Computed values

DFT-PBEsol predicts that fluorine substituting for oxygen (site 4 of 4) in tetragonal BaSnTi2O6 (barium tin titanium oxide) (space group P4mm) (1-in-24 replacement) (remark: doubtful) has a total magnetic moment per cell of 0.111 μB and a largest atomic spin magnetic moment of 0.015 μB.

DFT-PBEsol predicts that a neutral manganese-on-iridium antisite defect in tetragonal BaMnIrAs2 (barium manganese iridium arsenide) (space group I-4m2) (supercell size: 25 atoms) (remark: not the ground state; doubtful) has a DOS near EF (about ±0.4 eV) of 0.645 states/eV per atom, a spin polarization near the Fermi level of -16.12 %, a total magnetic moment per cell of 10.08 μB and a largest atomic spin magnetic moment of 2.713 μB.